First-principles data

r2SCAN meta-GGA predicts that Hg₂SeS (No. 115) has a computed bandgap energy of 0.0 eV. HSE06 hybrid DFT gives Li₂AgF₃ (No. 164) a V/N of 10 A^3/atom. r2SCAN meta-GGA gives Mg4GaSn5 (P4/mmm) (+1% uniaxial strain along [110]) a V/N of 23 A^3/atom. r2SCAN meta-GGA predicts that CaCd₅Se₆ (No. 12) (at the lattice parameters of CaMg₅Se₆) has a computed smallest direct gap of 0.943 eV. N12 predicts that CsTlRuBr₆ (No. 119) has a magnetic moment per atom of 0.2 μB/atom. HSE06 hybrid DFT predicts that FeGa₃ (No. 136) (uniaxially strained by -0.75% along [100]) has a computed smallest direct gap of 1.562 eV, a strain energy of 0.568 meV/atom and a uniaxial stress σ (positive in tension) of -1.374 GPa. rev-vdW-DF2 predicts that BaSrRh2O6 (P3m1) (remark: doubtful: it includes the strain energy of another functional's geometry) has a heat of formation of -1.8 eV/atom. GGA-PBEsol predicts that LaCu₃O₄ (No. 223) (at 12 GPa) has a density of electronic states g(E) within roughly 0.4 eV on either side of the Fermi level of 0.382 states/eV per atom.